DFT results

[scalar-relativistic Hartree-Fock] single gas-phase pair of neutral B and Na atoms, CM-frame energies, classical scattering off the repulsive wall of the lowest electronic state found (remark: not checked against measurements): momentum transfer cross-section σmt at a collision energy of 100 eV = 1.44 Å², momentum transfer cross-section σmt at a collision energy of 300 eV = 0.724 Å², momentum transfer cross-section σmt at a collision energy of 1000 eV = 0.273 Å², momentum transfer cross-section σmt at a collision energy of 3000 eV = 0.0878 Å²
[RPBE//r²SCAN+rVV10] bare GaAs(110), reaction PH3(g) → PH2* + H* (dissociative adsorption; PH2 goes to the Ga atom and H to the As atom) at two bonded surface atoms (bare Ga and bare As), A = 1.35 nm² per surface cell (remark: not checked against measurements): E_ads before reaction (negative = bound) = -0.18 eV, reaction energy relative to the separated reactants = 0.05 eV
[RPBE//rev-vdW-DF2] Cu(acac)2 adsorbed on Al-terminated θ-CuAl2(001) precovered with 1.6 acac per nm², 1.83 nm² cell, acac: acetylacetonate (remark: the same calculation in rev-vdW-DF2 missed its lab check on clean surfaces; the surface itself rearranges; the layer rearranges into a higher form than its reference, and a lower one may exist; it may split as it lands): adsorption energy, with more negative values meaning stronger binding = -0.71 eV
[r²SCAN-D4/SMD//B3LYP-D4] Si–O bond cleavage in SiH(OSiH3)2–OSiH3 (HSQ cluster model) by HF2⁻ in aqueous solution, 3 further explicit waters, etchant at 1 mol/L (remark: this method missed its lab check): Gibbs free energy of the reactant complex relative to the separated reactants at 25 °C = 34.4 kJ mol⁻¹, free energy of the product complex with respect to the isolated reactants at 25 °C = 10.6 kJ mol⁻¹
[rev-vdW-DF2] Cp/Rh(111), in-plane cell area 1.01 nm²: surface work function at 4.0 adsorbates/nm² = 3.58 eV, Bader net charge per adsorbed species (mean) at 4.0/nm² = -0.31 e
[LAK on r²SCAN geometries] amorphous indium gallium zinc oxide with an atomic ratio of In:Ga:Zn = 2:2:1, O atom (bonded to 3 In; to 4 In without the defect; 3.46 Å from the defect) at interstitial H (charge -1; as a hydroxyl; nearest metals Ga at 2.6 Å, In at 2.6 Å, Ga at 2.6 Å, In at 2.7 Å and Ga at 3.1 Å) (remark: such values missed their lab check; a learned potential made the glass; it may ionize in a larger cell; metals trap two of the electrons, and in HSE06 such forms are almost never as stable as charge +1): ¹⁷O quadrupolar coupling constant C_Q = -3.10 MHz
[r²SCAN+rVV10] tetragonal (P42/nmc) ZrO2 with Ce on 12.5% of the cation sites, clamped to the polar phase's (001) plane at +2% biaxial strain, in its own lowest orientation, one quasi-random Zr28Ce4O64 cell (remark: the tetragonal cell is distorted, and is tetragonal only on average): cell volume normalized per cation site = 36.14 Å^3, in-plane film stress, averaged over the two in-plane directions (tensile > 0) = 1.5 GPa
[HSE06 (partly with r²SCAN force constants) + T-matrix and Boltzmann transport] 4H-SiC (P63mc), interstitial H, 4H polytype, charge -1, no free-carrier scattering, 1e20 defects/cm³, averaged over directions (remark: the same calculation in r2SCAN missed its lab check on dopants that give free carriers; the defect's scattering is probably a little low): phonon thermal conductivity at 200 K = 527 W/mK, phonon thermal conductivity at 400 K = 202 W/mK, phonon thermal conductivity at 600 K = 129 W/mK